Calculated properties

Calculations on the reaction MoOCl3* + H2 → MoHCl3(OH)* on amorphous SiO2 (4.1 OH per nm²) that has undergone O-H* + MoOCl4 → O-MoOCl3* + HCl (1.45 nm² cell) with r2SCAN+rVV10 (remark: one patch of a glass that a learned potential made; the slab has a lower form) yield a length of the H-O bond created by the reaction, measured in the product of 0.96 angstrom and a length of the Mo-H bond created by the reaction, measured in the product of 1.63 angstrom.